## ordered Ga0.75Al0.25N in P3m1, uniaxial strain ε = +1.6% along [0001]
DFT (PBEsol) results
electron effective mass m*: 0.20 m_0

## HfSSe in P-3m1
PET-OMat-S+D3(BJ) (machine-learned potential) results
average volume per atom: 22.9 A^3/atom

## Pt2OTe, two-dimensional (2D) nanosheet
r2SCAN meta-GGA results
average DOS within approximately ±0.2 eV of the Fermi level: 0.763 states/eV per atom

## InN
HSE06+D3(BJ)-ATM results
computed band gap: 0.55 eV
measured: band gap = 0.7 eV (wurtzite, 298 K, approximate)

## MgSnS2, two-dimensional (2D) nanosheet, +1% uniaxial strain along the shortest lattice vector
r2SCAN meta-GGA results
remark: doubtful
directionally averaged hole effective mass (harmonic mean): 1.518 m_0

## ZnSe, [111] axis strained by +2%, remaining dimensions unchanged
GLLB-SC results
computed band gap: 2.20 eV
measured: unstrained ZnSe (zincblende, F-43m): band gap = 2.7 eV (298 K)

## TiO2 in P21/c, constrained to the HfO2 lattice
DFT (PBE) results
electron effective mass m*: 1.21 m_0
measured: unstrained TiO2 (anatase, I41/amd): electron mass = 1 m_e (approximate)

## Ba2TiSnO6 in P4/mmm, uniaxial strain ε = -2.4% along [001]
SevenNet-0 (machine-learned potential) results
strain-induced change in total energy: 5.795 meV atom⁻¹
uniaxial stress (+ tensile, − compressive): -5.755 GPa

## Li2SbAsO6 in R3
HSE06 hybrid DFT results
computed band gap: 5.16 eV

## WMoS4, sheet, +4% biaxial strain in its plane
DFT (PBEsol) results
computed direct band gap: 1.406 eV

## ZrTaCN in P4/mmm
DFT (PBE) results
average DOS within approximately ±0.2 eV of the Fermi level: 0.326 states/eV per atom
average Fermi velocity: 8.718 10⁵ m/s

## Ti6Ni16Ge7 in Fm-3m, +3.6% (110) biaxial strain
PET-MAD-S 1.6 (machine-learned potential) results
average volume per atom: 13.0 A^3/atom